Within DFT-r2SCAN, Mn3InO6 (#206) is found to have a total magnetic moment per atom of 0.00 μB per atom.